{"compound": "gallium nitride (GaN)", "system": "W in an interstitial position (W_i), charge +3, spin 1/2, about Cs symmetry, nucleus: Ga with 4 N at 1.88 to 2.10 Å and 1 Ga at 2.49 Å, 3.75 Å from the atom with the most spin, mean of 2 alike", "method": "PBEsol on HSE06 geometries", "C_Q(⁶⁹Ga) [MHz]": -45.4, "Voronoi spin population of the atom [electrons]": 0.005}
{"compound": "β-gallium oxide", "space_group": "C2/m", "system": "Ga vacancy (V_Ga), charge -1, spin 1, on the Ga site with 4 O at a mean 1.84 Å, about C2h symmetry, nucleus: Ga with 4 O at 1.82 to 1.86 Å, 4.28 Å from the atom with the most spin, mean of 2 alike", "method": "HSE", "C_Q(⁶⁹Ga) [MHz]": 15.8, "nuclear quadrupole coupling asymmetry η": 0.79, "Voronoi spin population of the atom [electrons]": 0.000}